{"formula": "YZn₂Ga₂", "sg": "P4/nmm", "xc": "r²SCAN+D3(BJ)-ATM", "DOS near EF (about ±0.4 eV) [states/eV per atom]": 0.236}
{"formula": "SrLaAgSe3", "sg": "P21/m", "case": "(100) surface, 7.6 Å film", "xc": "HISS+SOC", "E_vac − E_CBM [eV]": 3.3}
{"formula": "CdZnPb₂As₄", "sg": "I4̄", "xc": "SG4", "cell volume per atom [Å³/atom]": 28}
{"formula": "Mg₃CdS₄", "sg": "P4̄3m", "case": "Se atom occupying a S lattice site, site fraction 1/16", "xc": "DD-r²SCANH", "theoretical max. energy gap near EF [eV]": 4.583, "theoretical energy gap between occupied and unoccupied states [eV]": 4.583}
{"formula": "MoRu₆Al₅", "sg": "Immm", "case": "(001) facet, 19.0 Å thick film", "xc": "r²SCAN", "surface energy per unit area [J/m2]": 2.4}
{"formula": "Ru₇Ir₃", "sg": "P6̄m2", "xc": "r²SCAN+rVV10", "ΔEf [eV per atom]": 0.0}
{"formula": "IrAsTe", "sg": "Pca2₁", "xc": "HSE06", "unit-cell parameter a [Å]": 6.167, "unit-cell edge length b [Å]": 6.175, "c lattice constant [Å]": 6.168, "mass per unit volume [g/cm3]": 11.16, "average distance from each atom to its closest neighbor [Å]": 2.523, "average bond length from As to its 4 closest atoms [Å]": 2.519, "experimental value": "IrAsTe (pyrite-type derivative): density 11.19 g/cm³ (298 K, X-ray density)"}
{"formula": "W₃Mo₃RuIr", "sg": "R3", "case": "neutral Ru-on-Ir antisite, 32-atom cell, μi = μi(pure element)", "xc": "AM05", "remark": "doubtful: it includes the strain energy of another functional's geometry", "defect formation energy [eV]": 0.6}
{"formula": "InAg6Al", "sg": "P4/mmm", "xc": "MS-PBEl", "theoretical band gap [eV]": 0.0}
{"formula": "MgHf₄N₅", "sg": "I4/m", "xc": "PBEsol", "cell volume per atom [Å³/atom]": 11}
{"formula": "Co₆PdPt₃Ni₆", "sg": "Fmm2", "xc": "PBEsol", "ΔEf [eV per atom]": 0.0}
{"formula": "Zr₂ZnN", "sg": "Cmcm", "xc": "r²SCAN", "bulk elastic modulus [GPa]": 150}
{"formula": "CaScSe₂", "sg": "P4/nmm", "xc": "PBEsol", "bulk elastic modulus [GPa]": 67}
{"formula": "YSc₂N", "sg": "R3̄m", "xc": "r²SCAN+D3(BJ)+SOC", "theoretical band gap [eV]": 0.0}
{"formula": "stannite Ag₂CdGeSe₄", "case": "(100) facet, 5.9 Å thick film", "xc": "LDA", "remark": "doubtful: it includes the strain energy of another functional's geometry", "surface energy per unit area [J/m2]": 0.6}
{"formula": "Mg₂V₂O₇", "sg": "C2/m", "case": "(110) facet, 5.0 Å thick film", "xc": "PBEsol", "VBM depth below vacuum [eV]": 7.5}